First-principles data

unsupported (101) nanosheet comprising 8 cationic layers of orthorhombic Pca21-HfO2, 1×2 slab, polar c axis, 3 added F⁻ at the positive face and as many F on O sites at the negative face per 73 Å² cell
functional: one-shot HSE06 on r2SCAN+rVV10 orbitals and geometries
remark: not checked against measurements; includes the effect of the field from its faces' net charge; the bare film is only metastable
formation energy per surface charge pair from the bare film and HF, with H2O as byproduct (negative values are favorable): -3.354 eV

slab model of the tetragonal Hf0.5Zr0.5O2 (100) surface (P42/nmc, free-standing, 8 cation layers), alternating Hf/Zr planes, NH replacing O at a coverage of 3 per 37 Å² per side, indexed to a 3.6 × 3.6 × 5.2 Å cell
functional: r2SCAN+rVV10
remark: not checked against measurements; the bare film is only metastable; it may have no barrier to the lower form; only metastable
reaction energy relative to the bare film per O replaced by NH, with NH3 consumed and H2O released (negative if favorable): 0.881 eV

slab model of the tetragonal ZrO2 (110) surface (P42/nmc, free-standing, 8 cation layers), both surfaces with 2 × (2 F in place of one O) per 26 Å² cell each, indexed to a 3.6 Å × 3.6 Å × 5.2 Å cell
functional: one-shot HSE06 on r2SCAN+rVV10 orbitals and geometries
remark: not checked against measurements; the bare film is only metastable; it may have no barrier to the lower form; only metastable
surface reaction energy for HF on the bare film, per O swapped for 2 F with H2O eliminated (negative if downhill): -2.531 eV
ΔIP vs. bare film (bulk VBM reference, mean of both surfaces): 0.08 eV